| Formula | System | Theory | Remark | Shift of the vacuum level from the unmodified surface (against the potential deep in the slab) [eV] |
|---|---|---|---|---|
| Si(111), with one H on each top Si atom, after replacing 2.6 H per nm² by Br | 1.15 nm² cell | r2SCAN+rVV10 | this method missed its lab check on level shifts | 0.51 |
| OH-terminated a-Al2O3 (rearranged) after substitution of Cl for 1.8 OH per nm² | 1.11 nm² supercell | HSE06//r2SCAN+rVV10 | a rebuilt layer, which a real surface needn't reach; one patch of a glass that a learned potential made | 1.45 |